First-principles data

LAK on r2SCAN geometries run on amorphous InGaZnO_x (In/Ga/Zn molar ratio 2/1/2), Ga atom (bonded to 4 O; 3.84 Å from the defect) at two interstitial H from a split H2 (charge 0; as one H on metal and a hydroxyl; the metals nearest to either H are In at 1.9 Å, Zn at 2.4 Å, Zn at 2.4 Å, Zn at 2.5 Å and Zn at 2.5 Å) (remark: such values missed their lab check; a learned potential made the glass) finished: C_Q(⁷¹Ga) = -15.9 MHz
LAK on r2SCAN geometries run on low-density amorphous structure of InGaZnO4 at 5.53 grams per cubic centimetre, O atom (neighbours Zn at 1.88 Å (which has 4 O), In at 2.07 Å (4 O), In at 2.18 Å (5 O); 3.01 Å from the defect) at an O vacancy with one H 2.6 Å away (charge 0; as H on metal; the missing O was bonded to 4 In; the metals nearest to the vacant site are In at 2.1 Å, In at 2.2 Å, In at 2.6 Å, In at 2.7 Å and Ga at 3.6 Å) (remark: not checked against measurements; a learned potential made the glass; this form is never the stable one in HSE06) finished: isotropic ¹⁷O hyperfine constant a_iso = -28.9 MHz, ¹⁷O hyperfine principal value (smallest in magnitude) = -18.3 MHz, principal ¹⁷O HFCC (middle in magnitude) = -18.7 MHz, ¹⁷O hyperfine tensor eigenvalue of greatest magnitude = -49.7 MHz
HSE run on gallium vacancy near the interface of Si3N4 with the two polar faces of Al0.25Ga0.75N, interface 1, metal-polar (0001) surface of Al0.25Ga0.75N adjoining Si3N4: site 5.8 Å within Al0.25Ga0.75N, bonded to 4 N (remark: one site in one model) finished: net spin magnetic moment in charge state -1 = 2 μB, smallest N-N interatomic distance across the vacant site (charge state -1) = 3.41 Å, maximum on-site spin moment from Hirshfeld partitioning, on N, charge state -1 = 0.75 μB
B2GP-PLYP-D3(BJ)//ωB97X-D3(BJ) run on gas-phase dissociative ionization e⁻ + MnCp(CO)2(NH3) → MnCp(CO)2⁺ + NH3 + 2 e⁻ (remark: not checked against measurements; a ground state's spin is unsure) finished: thermochemical onset at 0 K = 8.77 eV
LAK on r2SCAN geometries run on InP (F-43m) with F on 3.12% of the P sites (6.1×10²⁰ cm⁻³), periodic array of neutral dopants, at the undoped r2SCAN+rVV10 lattice, site symmetry mm2, no spin-orbit coupling (remark: not checked against measurements) finished: theoretical host bandgap before doping = 1.605 eV
PW6B95-D3(BJ)//ωB97X-D3(BJ) run on PtF6 + BCl3 → PtClF5 + BCl2F (gas-phase ligand exchange) (remark: not checked against measurements; strong spin-orbit coupling is left out) finished: TS enthalpy at 298 K vs. separated reactants (triplet path, step 1 of 2) = -80.3 kJ/mol
r²SCAN run on amorphous InGaZnO_x (In/Ga/Zn molar ratio 3/2/1), O atom (bonded to 3 In and 1 Ga; 3.01 Å from the defect) at interstitial H (charge +1; as a hydroxyl; nearest metals In at 2.6 Å, In at 2.6 Å, Ga at 2.6 Å, Ga at 2.7 Å and In at 3.0 Å) (remark: not checked against measurements; a learned potential made the glass; without the cell's charged background, about 0.2 eV higher per unit of positive charge; with the core hole its sign may differ) finished: ΔEB(O 1s, initial state) with respect to the pristine-film O average = -0.29 eV, defect-induced initial-state shift in the O 1s binding energy of the same atom = 0.34 eV
r²SCAN run on beta-Ga2O3, nitrogen atom occupying an oxygen lattice site complexed with a vacancy on the oxygen sublattice, first O site 4-coordinate by Ga, mean 2.01 Å, second O site 3-coordinate by Ga, mean 1.87 Å, spin-only moments 1 μB (charge +2) and 0 μB (charge +1), charge +1 in a higher-lying local minimum (remark: such barriers missed their lab check, and real ones can be far lower) finished: classical activation energy for electron capture at charge +2, from the CC diagram = 0.08 eV, Marcus-theory energy barrier to electron capture, initial charge +2 = 0.07 eV
RPBE run on single F adatom on bare W-terminated WC(0001) (remark: the same calculation in r2SCAN+rVV10 missed its lab check on barriers) finished: hopping barrier along the easiest diffusion direction = 0.389 eV
ωB97X-D3(BJ) run on the gas-phase abstraction SiH3N(CH3)2 + O → SiH3N(CH2)(CH3) + OH finished: distance between the newly bonded O and H atoms in the second product = 0.98 Å, MBO(O–H) for the new bond in the second product = 0.99, Hirshfeld partial charge q(O) in the second product = -0.17 e
HSE run on Ga vacancy with added 2 H near the interface of pseudomorphic Al0.25Ga0.75N on GaN(0001), 4.2 Å into the Al0.25Ga0.75N from interface 1, the Ga face, (0001), of GaN against Al0.25Ga0.75N (remark: one site in one model) finished: net spin magnetic moment in charge state 0 = 1 μB, maximum on-site spin moment from Hirshfeld partitioning, on N, charge state 0 = 0.72 μB
r2SCAN+rVV10 run on Bi monomer on monolayer MoSe2 finished: shortest distance to an Se atom at the transition state of the lowest-barrier hop = 3.56 Å, height above the topmost atom of the clean surface at the saddle point of the lowest-barrier hop = 3.12 Å, Bader charge in the transition state (TS) of the easiest hop = 0.10 e, adatom local spin magnetic moment, magnitude, by Hirshfeld analysis at the saddle of the minimum-barrier hop = 2.62 μB
r2SCAN ΔSCF on r2SCAN+rVV10 geometries run on bare Mo(110) surface, Si atom (in SiH2; bonded to 2 H, and to 4 Mo of the surface) of reacted SiH3Cl (split into SiH2 (on Mo), H (on Mo) and Cl (on Mo)), coverage = 0.89/nm2 (remark: not checked against measurements; other products may be lower) finished: Si 2p3/2 CLS (reference: Si bonded to 3 H and Cl in SiH3Cl gas, WF of the adsorbate-free surface added) = -4.31 eV, initial-state part of the Si 2p3/2 shift (relative to Si bonded to 3 H and Cl in gaseous SiH3Cl, after adding the adsorbate-free surface's work function) = -0.50 eV, final-state (screening) part of the Si 2p3/2 shift (relative to Si bonded to 3 H and Cl in gaseous SiH3Cl, after adding the adsorbate-free surface's work function) = -3.81 eV
optB88-vdW//rev-vdW-DF2 run on AlCl2F(ads) on Ni2Al3(10-11) with Al termination (remark: the same calculation in rev-vdW-DF2 missed its lab check) finished: surface binding energy of the adsorbate, Eb (negative if bound) = -2.67 eV, formation energy ΔEf with respect to solid aluminum and gaseous HCl, HF and H2 = -6.22 eV
r2SCAN-D4//ωB97X-D3(BJ) run on complex between the products Pt(CH2CHCH2)(CH3S) and CH3CHCH2 of the gas-phase Pt(CH2CHCH2)2 + CH3SH protolysis, 2S+1 = 1 (remark: not checked against measurements) finished: enthalpy relative to the separated reactants at 298 K = -103.9 kJ/mol
HSE06 ΔSCF run on SiO2-covered Si(110), Si atom (bonded to 1 P at 2.34 Å and 3 Si at 2.35 to 2.40 Å; bonded to the added P; 0.8 Å into the Si from the interface) at a Si dangling bond (backed by two O and one Si) with P in place of the Si (charge 0; 1.5 Å into the amorphous SiO2 from the interface) in a stack (remark: atoms' shifts narrowly missed their lab check; one small model of the interface; the frozen core made Si's shifts 12% too large in test molecules) finished: Si 2p core-level shift relative to the mean binding energy inside defect-free Si = -0.13 eV
rev-vdW-DF2 run on B adsorbed on Si-terminated NiSi2(111), 2.0 B atoms per nm², energetically preferred site finished: ν_min(B) (lowest of 3 modes, fixed host) = 453 cm-1, median of the three boron vibration frequencies in the rigid-lattice approximation = 455 cm-1, highest of the three vibrational frequencies of B (host atoms fixed) = 496 cm-1
ωB97M-V/SMD//B3LYP-D4 run on the aqueous oxidation of the Ge-Si bond of Ge(OH)3-SiH3 (a cluster model of SiGe) by peracetic acid, 3 further explicit waters, etchant at 1 mol/L, multistep oxidation (remark: this method missed its lab check; ωB97M-V's barriers for Ge and SiGe are far above those from measured etch rates) finished: gas-phase electronic contribution to ΔG‡ at 25 °C = 19.6 kJ/mol, solvation contribution to the Gibbs free energy of activation (implicit solvent, 25 °C) = -6.8 kJ/mol, vibrational zero-point term in the activation Gibbs energy at T = 25 °C = -1.7 kJ/mol, thermal enthalpy correction to ΔG‡ (excluding ZPE) at 25 °C = -2.7 kJ/mol
r2SCAN+rVV10 run on rock salt AlN with Mg on 25% of the cation sites and Ge on 25% of the cation sites, stress-free, one quasi-random Al24Mg12Ge12N48 cell finished: V per cation = 17.61 Å³
DD-RSH-CAM run on MgZnO2 (Pmc21), bismuth atom occupying a zinc lattice site, chemically ordered alloy finished: Bi–O nearest-neighbour bond length for charge +3 = 1.99 Å, bismuth displacement from the lattice site in the +3 charge state = 0.24 Å, Bi–O nearest-neighbour bond length for charge +2 = 2.08 Å, bismuth displacement from the lattice site in the +2 charge state = 0.07 Å, Bi–O nearest-neighbour bond length for charge +1 = 2.18 Å, bismuth displacement from the lattice site in the +1 charge state = 0.03 Å
r²SCAN run on amorphous InGaZnO_x (In/Ga/Zn molar ratio 2/3/1), O atom (bonded to 2 In and 1 Ga at 1.89 to 2.19 Å), sample 6, generated by quenching, no defect introduced (remark: such values missed their lab check; a learned potential made the glass) finished: ¹⁷O C_Q = -3.57 MHz, electric field gradient asymmetry parameter = 0.16
RPBE//rev-vdW-DF2 run on Rh(CO)2 adsorbed on Rh(111) with an O precoverage of 9.9 nm⁻², slab cell with a surface area of 1.01 nm² (remark: the same calculation in rev-vdW-DF2 missed its lab check on clean surfaces; a ligand is bound by another atom than usual; the search may have missed a lower arrangement of the layer) finished: adsorption energy difference from the bare surface (positive if weaker) = 0.68 eV
HSE06 on r2SCAN geometries run on amorphous InGaZnO_x (In/Ga/Zn molar ratio 3/1/1), O atom (bonded to 3 In at 2.07 to 2.08 Å), sample 7, generated by quenching, no defect introduced (remark: such values missed their lab check; a learned potential made the glass) finished: ¹⁷O C_Q = 5.95 MHz
rev-vdW-DF2//r2SCAN+rVV10 run on surface-fluorinated α-Al2O3(0001), 10.2 F nm⁻², ligand transfer F* + Sn(acac)2 → acac* + SnF(acac), which hands acac to a top Al atom (originally bonded to 2 O and 2 F), 1.37 nm² slab cell (remark: r2SCAN+rVV10 missed its lab check on barriers; a lower path may exist; the saddle covers only part of the step; the saddle may be that of another motion; the starting site has a lower form) finished: activation energy from the adsorbed state = 0.14 eV, transition-state energy relative to the separated reactants = -0.23 eV, energy barrier of the back reaction from the adsorbed products = 1.82 eV